Relaxed structures from a DFT study of Ga on Ti's site next to interstitial H in TiO2 (P42/mnm)

They can include metastable forms, forms that only their symmetry keeps from distorting, and reference structures, such as a clean host or a free molecule. Many lattices were held, and may come from another functional. Learned potentials proposed many of the starting structures, and made any amorphous part.

A supercell with the defect (1 Ga, 1 H, 52 O and 25 Ti atoms), relaxed in r2SCAN:
79
Lattice="-9.1924 0 -2.9532 0 -4.5962 8.8595 -4.5962 9.1924 0" pbc="T T T"
Ti -13.652 9.103 -2.863
O -5.507 0.89 -1.482
Ti -6.875 2.354 -1.454
O -8.285 3.7 -1.477
O -10.084 5.483 -1.475
Ti -11.382 6.869 -1.481
O -12.867 8.278 -1.448
Ti -4.617 0.037 -0.013
O -7.796 1.405 0
O -3.209 1.419 -0.01
O -10.581 3.178 -0.013
O -6 3.196 -0.006
Ti -9.241 4.532 0.036
Ti -4.58 4.686 0.022
O -12.378 5.992 0.002
O -7.798 5.997 0.009
O -3.194 5.999 0.006
O -10.576 7.783 0.002
O -5.988 7.783 0.003
Ti -9.228 0.025 0.064
O -8.291 -0.896 1.477
O -3.696 -0.893 1.468
O -10.089 0.894 1.484
O -5.499 0.899 1.47
O -0.892 0.876 1.472
Ti -2.294 2.199 1.457
Ti -6.878 2.267 1.471
O -8.295 3.701 1.483
O -3.698 3.704 1.467
O -10.097 5.479 1.476
O -5.493 5.496 1.483
Ti -11.548 6.9 1.475
Ti -6.896 6.945 1.457
O -6 -1.41 2.948
O -7.792 1.407 2.948
O -3.193 1.389 2.938
O -5.991 3.198 2.949
Ti -9.167 4.634 2.942
Ti -4.543 4.58 2.912
O -1.403 -1.393 2.952
Ti -4.594 -0.074 2.963
Ti -9.155 0.084 2.99
O -10.594 3.191 2.951
O -12.407 6.004 2.963
O -7.8 6.003 2.954
Ti -6.913 -2.353 4.419
Ti -2.204 -2.395 4.43
O -8.284 -0.888 4.434
O -3.714 -0.88 4.433
O -10.086 0.891 4.438
O -5.502 0.899 4.416
Ti -2.365 2.327 4.432
Ti -11.493 2.354 4.403
O -8.286 3.711 4.432
O -3.676 3.679 4.396
O -10.098 5.492 4.432
O -5.502 5.49 4.411
Ti -6.839 2.395 4.452
O -12.869 3.698 4.454
Ti -4.636 0.011 5.844
O -7.824 -3.196 5.889
O -3.208 -3.168 5.911
O -10.58 -1.406 5.904
O -5.999 -1.402 5.909
O -1.386 -1.401 5.907
Ti -9.154 -0.014 5.9
O -7.799 1.404 5.904
O -3.201 1.408 5.912
O -10.569 3.19 5.916
O -5.991 3.179 5.911
Ti -9.148 4.632 5.91
Ga -4.561 4.567 5.888
O -1.05 -3.792 7.38
Ti -2.336 -2.089 7.365
O -3.713 -0.862 7.382
O -5.51 0.897 7.385
Ti -6.926 2.205 7.396
O -8.246 3.743 7.385
H -6.403 4.783 7.393

A supercell with the defect (1 Ga, 1 H, 52 O and 25 Ti atoms), relaxed in PBEsol:
79
Lattice="-9.1924 0 -2.9532 0 -4.5962 8.8595 -4.5962 9.1924 0" pbc="T T T"
Ti -13.649 9.105 -2.853
O -5.509 0.886 -1.484
O -8.283 3.7 -1.476
O -10.084 5.48 -1.474
Ti -11.368 6.877 -1.483
Ti -6.869 2.36 -1.449
O -12.866 8.276 -1.443
Ti -4.622 0.048 -0.013
O -7.796 1.405 -0.001
O -3.211 1.421 -0.01
O -10.582 3.174 -0.012
O -6.001 3.193 -0.005
Ti -9.258 4.526 0.04
Ti -4.566 4.704 0.009
O -12.378 5.992 0.002
O -7.798 5.999 0.011
O -3.193 6.002 0.008
O -10.573 7.781 0.004
O -5.987 7.78 0.004
Ti -9.225 0.03 0.072
Ti -6.892 6.949 1.447
O -8.29 -0.895 1.478
O -3.697 -0.894 1.468
O -10.091 0.892 1.486
O -5.5 0.897 1.471
O -0.892 0.873 1.473
Ti -2.3 2.19 1.459
Ti -6.877 2.272 1.468
O -8.294 3.701 1.484
O -3.697 3.704 1.464
O -10.098 5.477 1.476
O -5.494 5.493 1.484
Ti -11.56 6.902 1.472
O -6.001 -1.413 2.949
O -7.792 1.408 2.946
O -3.195 1.389 2.938
O -10.596 3.19 2.948
O -5.991 3.195 2.948
Ti -9.155 4.645 2.939
Ti -4.538 4.581 2.895
O -1.403 -1.392 2.951
Ti -4.599 -0.09 2.959
Ti -9.157 0.098 2.999
O -12.407 6.005 2.963
O -7.801 6.005 2.955
Ti -6.912 -2.362 4.423
Ti -2.192 -2.391 4.424
O -8.284 -0.887 4.433
O -3.713 -0.877 4.434
O -10.087 0.89 4.442
O -5.505 0.896 4.415
Ti -2.381 2.324 4.436
Ti -11.484 2.371 4.398
Ti -6.832 2.395 4.449
O -8.287 3.71 4.431
O -3.68 3.678 4.394
O -10.098 5.491 4.432
O -5.504 5.489 4.407
O -12.869 3.7 4.458
Ti -4.636 0.01 5.839
O -7.826 -3.195 5.889
O -3.209 -3.164 5.908
O -10.579 -1.409 5.907
O -5.998 -1.405 5.908
O -1.384 -1.404 5.907
Ti -9.148 -0.024 5.902
O -7.802 1.405 5.902
O -3.201 1.408 5.916
O -10.566 3.189 5.917
O -5.993 3.173 5.912
Ti -9.13 4.643 5.907
Ga -4.568 4.567 5.891
O -1.065 -3.8 7.386
Ti -2.326 -2.087 7.365
O -3.714 -0.863 7.384
O -5.511 0.895 7.383
Ti -6.938 2.2 7.395
O -8.235 3.751 7.386
H -6.427 4.76 7.4

A supercell with the defect (1 Ga, 1 H, 52 O and 25 Ti atoms), relaxed in RPBE:
79
Lattice="-9.1924 0 -2.9532 0 -4.5962 8.8595 -4.5962 9.1924 0" pbc="T T T"
Ti -13.644 9.097 -2.859
O -5.519 0.885 -1.487
Ti -6.862 2.361 -1.454
O -8.274 3.703 -1.473
O -10.088 5.479 -1.475
Ti -11.371 6.877 -1.484
O -12.859 8.276 -1.439
Ti -4.634 0.051 -0.008
O -7.802 1.406 -0.003
O -3.221 1.424 -0.017
O -10.577 3.171 -0.015
O -5.991 3.195 -0.004
Ti -9.26 4.528 0.039
Ti -4.577 4.706 0.01
O -12.384 5.992 -0.001
O -7.808 5.997 0.014
O -3.199 6.005 0.008
O -10.567 7.782 0.006
O -5.979 7.778 -0.001
Ti -9.227 0.04 0.064
Ti -6.886 6.949 1.449
O -8.286 -0.893 1.477
O -3.689 -0.891 1.462
O -10.099 0.895 1.487
O -5.505 0.897 1.474
O -0.9 0.87 1.469
Ti -2.311 2.188 1.455
Ti -6.883 2.276 1.469
O -8.287 3.701 1.484
O -3.689 3.702 1.461
O -10.107 5.478 1.476
O -5.502 5.493 1.486
Ti -11.564 6.902 1.473
O -5.994 -1.416 2.948
O -7.796 1.409 2.948
O -3.202 1.385 2.94
O -10.585 3.188 2.947
O -5.984 3.197 2.946
Ti -9.159 4.645 2.94
Ti -4.533 4.576 2.9
O -1.398 -1.39 2.951
Ti -4.592 -0.099 2.961
Ti -9.155 0.095 2.996
O -12.417 6.006 2.962
O -7.811 6.01 2.954
Ti -6.912 -2.365 4.424
Ti -2.196 -2.389 4.423
O -8.277 -0.889 4.43
O -3.702 -0.882 4.438
O -10.097 0.886 4.443
O -5.508 0.896 4.411
Ti -2.373 2.32 4.433
Ti -11.473 2.363 4.4
O -8.28 3.711 4.43
O -3.672 3.677 4.394
O -10.106 5.487 4.433
O -5.511 5.486 4.405
Ti -6.825 2.395 4.451
O -12.86 3.7 4.456
Ti -4.635 0.02 5.842
O -7.837 -3.19 5.892
O -3.216 -3.16 5.912
O -10.57 -1.412 5.91
O -5.992 -1.405 5.905
O -1.372 -1.404 5.904
Ti -9.145 -0.031 5.903
O -7.809 1.405 5.896
O -3.205 1.406 5.917
O -10.558 3.19 5.916
O -5.986 3.172 5.915
Ti -9.125 4.639 5.907
Ga -4.568 4.566 5.892
O -1.066 -3.794 7.391
Ti -2.323 -2.079 7.365
O -3.71 -0.86 7.384
O -5.52 0.894 7.381
Ti -6.953 2.202 7.396
O -8.236 3.744 7.386
H -6.419 4.773 7.409
